Calculated properties

Compound & Case & Theory & Remark & r(Ta-O), bond formed, in the product geometry [Å] \\
\hline
amorphous Ta2O5 with 4.7 OH/nm² & reaction O-H* + Ta(NtBu)(NEt2)3 → O-Ta(NtBu)(NEt2)2* + HNEt2 (first ligand exchange), 1.27 nm² cell & r2SCAN+rVV10 & one patch of a glass that a learned potential made & 1.98 \\